Simulation summary

Formula	Space group	System	observed	Theory	Remark	Result
Cd₄MgS₄Te	I4̄m2	-	-	GGA-PBEsol	doubtful	total (electronic + ionic) dielectric constant 10.0
VW	Cmme	-	-	r²SCAN	-	transverse elastic wave velocity in the polycrystal 2.782 km s⁻¹; θD from the mean sound velocity 378.9 K
Pb4Se3S	Cm	-	-	HSE	-	calculated direct gap Eg,dir 1.597 eV
Pt4SeS3	I-42m	-	-	optB88-vdW	-	largest normal-mode wavenumber at the simulation cell's Brillouin-zone center 426.7 cm^-1; mixing energy relative to PtS and PtSe in the P42/mmc structure 18.54 meV atom⁻¹
Sc₂BiO₂	I4/mmm	-	-	HSE	-	density of states N(E) averaged over approximately EF ± 0.4 eV 0.102 states/eV per atom
Hg₂ZnSeTe₂	Imm2	ε_[100] = -3.6%, uniaxial	-	HSE	-	calculated direct gap Eg,dir 0.188 eV; E_strain 6.722 meV atom⁻¹; σ (uniaxial, tension positive) -1.932 GPa
RbMg₄SbBi₂	P4/mmm	-	-	GGA-PBEsol	doubtful	electron band mass 0.12 m_0
rock-salt zinc oxide	-	strained +5.4% in shear between [110] and [001]	unstrained ZnO (P63mc): refractive index = 2 (visible)	HSE06+BSE	-	index of refraction at 589 nm (excitons included) 2.237
Mg₂Zn₃CdS₂Se₄	P1	-	-	GGA-PBEsol	-	hole eff. mass (directional harmonic avg.) 0.413 m_0; arithmetic mean of the Voigt and Reuss shear moduli 21.07 GPa; aggregate Young's modulus Y (VRH) 56.54 GPa; largest normal-mode wavenumber at the simulation cell's Brillouin-zone center 346.4 cm^-1; mixing energy relative to MgCd₂SSe₂ and MgZn₂SSe₂ in the Cmc21 structure 3.303 meV atom⁻¹; polycrystalline Poisson's ratio ν (Hill average) 0.342
Mg2PtAuGa	C2/c	-	-	PET-OMat-S (machine-learned potential)	-	arithmetic mean of the Voigt and Reuss shear moduli 33.01 GPa; aggregate Young's modulus Y (VRH) 87.84 GPa; largest normal-mode wavenumber at the simulation cell's Brillouin-zone center 275.4 cm^-1; mixing energy relative to Mg₂Pt₂Ga and Mg₂Au₂Ga in the Immm structure 1.571 meV atom⁻¹; polycrystalline Poisson's ratio ν (Hill average) 0.331; longitudinal sound velocity vl (polycrystalline) 3.783 km s⁻¹
HfSi₃C₄	Amm2	-	-	r²SCAN	-	hole eff. mass (directional harmonic avg.) 1.430 m_0
MgCaTe₂	P4/mmm	-	-	PBEsol on HSE06 bands + SOC	doubtful	300 K electron mobility averaged over x, y and z 136.2 cm²/(V s); 300 K electron mobility parallel to the basal plane 126.2 cm²/(V s); electron mobility along the c axis at room temperature 156.3 cm²/(V s)